Relaxed structures from a DFT study of these cases, among others:
- a parallel bilayer of MgI2 in AbC AbC stacking; sites lettered from the bottom, anions in capitals
- a parallel bilayer of MgI2 in AbC BcA stacking; sites lettered from the bottom, anions in capitals
- a parallel bilayer of MgI2 midway between AbC AbC and AbC BcA stacking; sites lettered from the bottom, anions in capitals
- a parallel bilayer of MgI2 in AbC CaB stacking; sites lettered from the bottom, anions in capitals
- a parallel bilayer of MgI2 sliding from AbC AbC to AbC BcA stacking; sites lettered from the bottom, anions in capitals
- a parallel bilayer of MgI2 with its upper layer shifted 1/6 of the cell's long diagonal from AbC CaB stacking; sites lettered from the bottom, anions in capitals
- a parallel bilayer of MgI2 with its upper layer shifted 5/12 of the cell's long diagonal from AbC CaB stacking; sites lettered from the bottom, anions in capitals
- a parallel bilayer of MgI2 with its upper layer shifted 7/12 of the cell's long diagonal from AbC CaB stacking; sites lettered from the bottom, anions in capitals

They can include metastable forms, forms that only their symmetry keeps from distorting, and reference structures, such as a clean host or a free molecule. Many lattices were held, and may come from another functional.

A free-standing sheet (2 I and 1 Mg atoms), relaxed in r2SCAN+rVV10 with the lattice free:
3
Lattice="3.5967 -2.0765 0 3.5967 2.0765 0 0 0 18" pbc="T T F"
I 0 0 7.332
Mg 2.398 0 9
I 4.796 0 10.668

A free-standing sheet (4 I and 2 Mg atoms), relaxed in r2SCAN+rVV10:
6
Lattice="3.5967 -2.0765 0 3.5967 2.0765 0 0 0 24" pbc="T T F"
I 0 0 6.536
Mg 2.398 0 8.204
I 4.796 0 9.873
I 4.796 0 14.127
Mg 0 0 15.796
I 2.398 0 17.464

A free-standing sheet (4 I and 2 Mg atoms), relaxed in r2SCAN+rVV10 with the layers' lateral shift held:
6
Lattice="3.5967 -2.0765 0 3.5967 2.0765 0 0 0 24" pbc="T T F"
I 0.009 0 6.667
Mg 2.402 0 8.335
I 4.783 0 10.005
I 6.007 0 13.995
Mg 1.195 0 15.665
I 3.588 0 17.333

A free-standing sheet (4 I and 2 Mg atoms), relaxed in r2SCAN+rVV10:
6
Lattice="3.5967 -2.0765 0 3.5967 2.0765 0 0 0 24" pbc="T T F"
I 0 0 6.879
Mg 2.398 0 8.547
I 4.796 0 10.215
I 0 0 13.785
Mg 2.398 0 15.453
I 4.796 0 17.121

A free-standing sheet (4 I and 2 Mg atoms), relaxed in r2SCAN+rVV10 with the layers' lateral shift held:
6
Lattice="3.5967 -2.0765 0 3.5967 2.0765 0 0 0 24" pbc="T T F"
I 7.188 0 6.832
Mg 2.395 0 8.5
I 4.803 0 10.17
I 0.592 0 13.83
Mg 3 0 15.5
I 5.4 0 17.168

A free-standing sheet (4 I and 2 Mg atoms), relaxed in r2SCAN+rVV10 with the layers' lateral shift held:
6
Lattice="3.5967 -2.0765 0 3.5967 2.0765 0 0 0 24" pbc="T T F"
I 7.192 0 6.808
Mg 2.397 0 8.476
I 4.797 0 10.145
I 1.197 0 13.855
Mg 3.597 0 15.524
I 5.996 0 17.192

A free-standing sheet (4 I and 2 Mg atoms), relaxed in r2SCAN+rVV10 with the layers' lateral shift held:
6
Lattice="3.5967 -2.0765 0 3.5967 2.0765 0 0 0 24" pbc="T T F"
I 0.003 0 6.823
Mg 2.399 0 8.491
I 4.792 0 10.161
I 1.802 0 13.839
Mg 4.195 0 15.509
I 6.591 0 17.177

A free-standing sheet (4 I and 2 Mg atoms), relaxed in r2SCAN+rVV10:
6
Lattice="3.5967 -2.0765 0 3.5967 2.0765 0 0 0 24" pbc="T T F"
I 0 0 6.869
Mg 2.398 0 8.537
I 4.796 0 10.206
I 2.398 0 13.794
Mg 4.796 0 15.463
I 0 0 17.131

A free-standing sheet (4 I and 2 Mg atoms), relaxed in r2SCAN+rVV10 with the layers' lateral shift held:
6
Lattice="3.5967 -2.0765 0 3.5967 2.0765 0 0 0 24" pbc="T T F"
I 7.185 0 6.664
Mg 2.394 0 8.332
I 4.807 0 10.002
I 3.585 0 13.998
Mg 5.998 0 15.668
I 1.207 0 17.336

A free-standing sheet (2 I and 1 Mg atoms), relaxed in r2SCAN+rVV10:
3
Lattice="3.5967 -2.0765 0 3.5967 2.0765 0 0 0 24" pbc="T T F"
I 0 0 10.331
Mg 2.398 0 12
I 4.796 0 13.669

A free-standing sheet (2 I and 1 Mg atoms), relaxed in rev-vdW-DF2 with the lattice free:
3
Lattice="3.5973 -2.0769 0 3.5973 2.0769 0 0 0 18" pbc="T T F"
I 0 0 7.322
Mg 2.398 0 9
I 4.796 0 10.678

A free-standing sheet (4 I and 2 Mg atoms), relaxed in rev-vdW-DF2:
6
Lattice="3.5973 -2.0769 0 3.5973 2.0769 0 0 0 24" pbc="T T F"
I 0 0 6.558
Mg 2.398 0 8.236
I 4.796 0 9.916
I 4.796 0 14.084
Mg 0 0 15.764
I 2.398 0 17.442

A free-standing sheet (4 I and 2 Mg atoms), relaxed in rev-vdW-DF2 with the layers' lateral shift held:
6
Lattice="3.5973 -2.0769 0 3.5973 2.0769 0 0 0 24" pbc="T T F"
I 0.011 0 6.695
Mg 2.403 0 8.373
I 4.781 0 10.053
I 6.011 0 13.947
Mg 1.194 0 15.627
I 3.586 0 17.305

A free-standing sheet (4 I and 2 Mg atoms), relaxed in rev-vdW-DF2:
6
Lattice="3.5973 -2.0769 0 3.5973 2.0769 0 0 0 24" pbc="T T F"
I 0 0 6.894
Mg 2.398 0 8.572
I 4.796 0 10.251
I 0 0 13.749
Mg 2.398 0 15.428
I 4.796 0 17.106

A free-standing sheet (4 I and 2 Mg atoms), relaxed in rev-vdW-DF2 with the layers' lateral shift held:
6
Lattice="3.5973 -2.0769 0 3.5973 2.0769 0 0 0 24" pbc="T T F"
I 7.188 0 6.859
Mg 2.395 0 8.537
I 4.805 0 10.217
I 0.59 0 13.783
Mg 3.001 0 15.463
I 5.402 0 17.141

A free-standing sheet (4 I and 2 Mg atoms), relaxed in rev-vdW-DF2 with the layers' lateral shift held:
6
Lattice="3.5973 -2.0769 0 3.5973 2.0769 0 0 0 24" pbc="T T F"
I 7.193 0 6.825
Mg 2.397 0 8.503
I 4.799 0 10.183
I 1.197 0 13.817
Mg 3.598 0 15.497
I 5.997 0 17.175

A free-standing sheet (4 I and 2 Mg atoms), relaxed in rev-vdW-DF2 with the layers' lateral shift held:
6
Lattice="3.5973 -2.0769 0 3.5973 2.0769 0 0 0 24" pbc="T T F"
I 0.002 0 6.848
Mg 2.399 0 8.525
I 4.793 0 10.205
I 1.802 0 13.795
Mg 4.196 0 15.475
I 6.593 0 17.152

A free-standing sheet (4 I and 2 Mg atoms), relaxed in rev-vdW-DF2:
6
Lattice="3.5973 -2.0769 0 3.5973 2.0769 0 0 0 24" pbc="T T F"
I 0 0 6.88
Mg 2.398 0 8.557
I 4.796 0 10.238
I 2.398 0 13.762
Mg 4.796 0 15.443
I 0 0 17.12

A free-standing sheet (4 I and 2 Mg atoms), relaxed in rev-vdW-DF2 with the layers' lateral shift held:
6
Lattice="3.5973 -2.0769 0 3.5973 2.0769 0 0 0 24" pbc="T T F"
I 7.185 0 6.691
Mg 2.394 0 8.369
I 4.81 0 10.049
I 3.584 0 13.951
Mg 6 0 15.631
I 1.208 0 17.309

A free-standing sheet (2 I and 1 Mg atoms), relaxed in rev-vdW-DF2:
3
Lattice="3.5973 -2.0769 0 3.5973 2.0769 0 0 0 24" pbc="T T F"
I 0 0 10.322
Mg 2.398 0 12
I 4.796 0 13.678

A free-standing sheet (2 I and 1 Mg atoms), relaxed in optB86b-vdW with the lattice free:
3
Lattice="3.5905 -2.073 0 3.5905 2.073 0 0 0 18" pbc="T T F"
I 0 0 7.32
Mg 2.394 0 9
I 4.787 0 10.68

A free-standing sheet (4 I and 2 Mg atoms), relaxed in optB86b-vdW:
6
Lattice="3.5905 -2.073 0 3.5905 2.073 0 0 0 24" pbc="T T F"
I 0 0 6.56
Mg 2.394 0 8.24
I 4.787 0 9.922
I 4.787 0 14.078
Mg 0 0 15.76
I 2.394 0 17.44

A free-standing sheet (4 I and 2 Mg atoms), relaxed in optB86b-vdW with the layers' lateral shift held:
6
Lattice="3.5905 -2.073 0 3.5905 2.073 0 0 0 24" pbc="T T F"
I 0.011 0 6.695
Mg 2.398 0 8.375
I 4.771 0 10.056
I 6 0 13.944
Mg 1.192 0 15.625
I 3.579 0 17.305

A free-standing sheet (4 I and 2 Mg atoms), relaxed in optB86b-vdW:
6
Lattice="3.5905 -2.073 0 3.5905 2.073 0 0 0 24" pbc="T T F"
I 0 0 6.889
Mg 2.394 0 8.568
I 4.787 0 10.249
I 0 0 13.751
Mg 2.394 0 15.432
I 4.787 0 17.111

A free-standing sheet (4 I and 2 Mg atoms), relaxed in optB86b-vdW with the layers' lateral shift held:
6
Lattice="3.5905 -2.073 0 3.5905 2.073 0 0 0 24" pbc="T T F"
I 7.175 0 6.856
Mg 2.391 0 8.535
I 4.796 0 10.216
I 0.59 0 13.784
Mg 2.995 0 15.465
I 5.392 0 17.144

A free-standing sheet (4 I and 2 Mg atoms), relaxed in optB86b-vdW with the layers' lateral shift held:
6
Lattice="3.5905 -2.073 0 3.5905 2.073 0 0 0 24" pbc="T T F"
I 7.179 0 6.822
Mg 2.393 0 8.501
I 4.789 0 10.182
I 1.195 0 13.818
Mg 3.591 0 15.499
I 5.986 0 17.178

A free-standing sheet (4 I and 2 Mg atoms), relaxed in optB86b-vdW with the layers' lateral shift held:
6
Lattice="3.5905 -2.073 0 3.5905 2.073 0 0 0 24" pbc="T T F"
I 0.002 0 6.844
Mg 2.394 0 8.523
I 4.784 0 10.205
I 1.798 0 13.795
Mg 4.188 0 15.477
I 6.58 0 17.156

A free-standing sheet (4 I and 2 Mg atoms), relaxed in optB86b-vdW:
6
Lattice="3.5905 -2.073 0 3.5905 2.073 0 0 0 24" pbc="T T F"
I 0 0 6.876
Mg 2.394 0 8.555
I 4.787 0 10.237
I 2.394 0 13.763
Mg 4.787 0 15.445
I 0 0 17.124

A free-standing sheet (4 I and 2 Mg atoms), relaxed in optB86b-vdW with the layers' lateral shift held:
6
Lattice="3.5905 -2.073 0 3.5905 2.073 0 0 0 24" pbc="T T F"
I 7.171 0 6.691
Mg 2.389 0 8.37
I 4.801 0 10.052
I 3.577 0 13.948
Mg 5.988 0 15.63
I 1.206 0 17.309

A free-standing sheet (2 I and 1 Mg atoms), relaxed in optB86b-vdW:
3
Lattice="3.5905 -2.073 0 3.5905 2.073 0 0 0 24" pbc="T T F"
I 0 0 10.32
Mg 2.394 0 12
I 4.787 0 13.68

A free-standing sheet (2 I and 1 Mg atoms), relaxed in LDA with the lattice free:
3
Lattice="3.5263 -2.0359 0 3.5263 2.0359 0 0 0 18" pbc="T T F"
I 0 0 7.341
Mg 2.351 0 9
I 4.702 0 10.659

A free-standing sheet (4 I and 2 Mg atoms), relaxed in LDA:
6
Lattice="3.5263 -2.0359 0 3.5263 2.0359 0 0 0 24" pbc="T T F"
I 0 0 6.625
Mg 2.351 0 8.285
I 4.702 0 9.946
I 4.702 0 14.054
Mg 0 0 15.715
I 2.351 0 17.375

A free-standing sheet (4 I and 2 Mg atoms), relaxed in LDA with the layers' lateral shift held:
6
Lattice="3.5263 -2.0359 0 3.5263 2.0359 0 0 0 24" pbc="T T F"
I 0.007 0 6.767
Mg 2.354 0 8.426
I 4.692 0 10.088
I 5.887 0 13.912
Mg 1.172 0 15.574
I 3.519 0 17.233

A free-standing sheet (4 I and 2 Mg atoms), relaxed in LDA:
6
Lattice="3.5263 -2.0359 0 3.5263 2.0359 0 0 0 24" pbc="T T F"
I 0 0 6.991
Mg 2.351 0 8.65
I 4.702 0 10.312
I 0 0 13.688
Mg 2.351 0 15.35
I 4.702 0 17.009

A free-standing sheet (4 I and 2 Mg atoms), relaxed in LDA with the layers' lateral shift held:
6
Lattice="3.5263 -2.0359 0 3.5263 2.0359 0 0 0 24" pbc="T T F"
I 7.047 0 6.952
Mg 2.348 0 8.611
I 4.71 0 10.273
I 0.58 0 13.727
Mg 2.941 0 15.389
I 5.295 0 17.048

A free-standing sheet (4 I and 2 Mg atoms), relaxed in LDA with the layers' lateral shift held:
6
Lattice="3.5263 -2.0359 0 3.5263 2.0359 0 0 0 24" pbc="T T F"
I 7.051 0 6.915
Mg 2.35 0 8.574
I 4.704 0 10.236
I 1.173 0 13.764
Mg 3.527 0 15.426
I 5.879 0 17.085

A free-standing sheet (4 I and 2 Mg atoms), relaxed in LDA with the layers' lateral shift held:
6
Lattice="3.5263 -2.0359 0 3.5263 2.0359 0 0 0 24" pbc="T T F"
I 0.001 0 6.94
Mg 2.351 0 8.599
I 4.7 0 10.261
I 1.765 0 13.739
Mg 4.113 0 15.401
I 6.463 0 17.06

A free-standing sheet (4 I and 2 Mg atoms), relaxed in LDA:
6
Lattice="3.5263 -2.0359 0 3.5263 2.0359 0 0 0 24" pbc="T T F"
I 0 0 6.977
Mg 2.351 0 8.636
I 4.702 0 10.298
I 2.351 0 13.702
Mg 4.702 0 15.364
I 0 0 17.023

A free-standing sheet (4 I and 2 Mg atoms), relaxed in LDA with the layers' lateral shift held:
6
Lattice="3.5263 -2.0359 0 3.5263 2.0359 0 0 0 24" pbc="T T F"
I 7.047 0 6.763
Mg 2.348 0 8.422
I 4.71 0 10.084
I 3.518 0 13.916
Mg 5.88 0 15.578
I 1.181 0 17.237

A free-standing sheet (2 I and 1 Mg atoms), relaxed in LDA:
3
Lattice="3.5263 -2.0359 0 3.5263 2.0359 0 0 0 24" pbc="T T F"
I 0 0 10.341
Mg 2.351 0 12
I 4.702 0 13.659

A free-standing sheet (4 I and 2 Mg atoms), relaxed in r2SCAN+rVV10 with the layers' lateral shift held:
6
Lattice="3.5967 -2.0765 0 3.5967 2.0765 0 0 0 24" pbc="T T F"
I 3.596 2.068 6.742
Mg 2.397 -0.003 8.41
I 4.797 0.012 10.08
I 1.197 0.507 13.92
Mg 3.597 0.523 15.59
I 5.996 0.527 17.258
